Simulation summary

Ru4Pt2NiAl7 in P4mm, +2.4% uniaxial strain along [110], other dimensions held; r2SCAN; mean density of states in a window of roughly ±0.4 eV centred on EF 0.428 states/eV per atom; elastic strain energy 8.312 meV atom⁻¹; uniaxial stress (+ tensile, − compressive) 8.202 GPa
Ca3MgCrO6 in C2/c; PBE+U; magnetic moment per atom 0.18 μB per atom
GaAlSb2 in P2/m; PBEsol (remark: without LO-TO splitting); highest-frequency Γ mode without LO–TO splitting 372 cm-1
Ba3In2O6 in I4/mmm, under biaxial strain of -0.8% in the (100) plane; PBEsol; density ρ 6.475 g/cc; mean nearest-neighbour distance 2.245 Å; maximum first-shell Ba–neighbour separation r_max 2.770 Å; (100) out-of-plane strain 0.892 %
8H-carborundum, uniaxial strain ε = +1.5% along [11-20]; r2SCAN; CBM effective mass 0.38 m_0; vs experimental value: unstrained SiC (α, P63mc): electron mass = 0.6 m_e (averaged effective mass)
Mn2TeSe in P-6m2, at 3 GPa; PBEsol; lattice parameter a 4.264 Å; cell length c 18.21 Å; density ρ 5.499 g/cc; mean nearest-neighbour distance 2.505 Å; d_avg (Mn site to first-shell neighbours) 2.514 Å
WMoO6 in P21, -1% biaxial strain in the (001) plane; HSE06@PBE; calculated minimum direct energy gap 3.205 eV
cristobalite-type BPO4 in I-4, +2.25% biaxial strain in the (001) plane; r2SCAN; (001) out-of-plane strain -1.239 %
CoIr2Si6 in I4/mmm; PW91; mean density of states in a window of roughly ±0.2 eV centred on EF 0.350 states/eV per atom
CrNi3Tl2Se4 in P-4m2; PBE; magnetic moment per atom 0.22 μB per atom
Pb2ZrFeO6 in Fm-3m; PBE; density ρ 8.586 g/cc; mean nearest-neighbour distance 2.102 Å; lattice parameter a 7.982 Å; average distance from the Pb site to its 12 nearest neighbors 2.824 Å
RuCoSnAl in P4mm, under biaxial strain of -1% in the (001) plane; CHGNet 0.3.0 (machine-learned potential); elastic strain energy 1.264 meV atom⁻¹; mean in-plane stress (negative in compression) -1.360 GPa